Computed values

| Formula | Space group | System | Theory | Result |
|---|---|---|---|---|
| ordered Mg₀.₅Zn₀.₅O | Pmc2₁, No. 26 | Mn-on-Zn substitution (MnZn), ordered phase of the alloy | DD-RSH-CAM | dNN(Mn–O) at q = +2 1.76 Å; manganese displacement from the lattice site in the +2 charge state 0.05 Å; dNN(Mn–O) at q = +1 1.80 Å; manganese displacement from the lattice site in the +1 charge state 0.02 Å; dNN(Mn–O) at q = 0 2.04 Å; manganese displacement from the lattice site in the 0 charge state 0.01 Å |
| ordered Hf₀.₅Zr₀.₅O₂ | P2₁, No. 4 | Mn-on-Hf substitution (MnHf), ordered phase of the alloy | HSE | dNN(Mn–O) at q = -1 1.91 Å; manganese displacement from the lattice site in the -1 charge state 0.24 Å; dNN(Mn–O) at q = -2 2.07 Å; manganese displacement from the lattice site in the -2 charge state 0.12 Å |
| rutile GeO₂ | - | interstitial Mn atom (Mnᵢ) | HSE | dNN(Mn–O) at q = +4 1.79 Å; dNN(Mn–O) at q = +3 1.79 Å; dNN(Mn–O) at q = +2 1.91 Å; dNN(Mn–O) at q = +1 1.86 Å |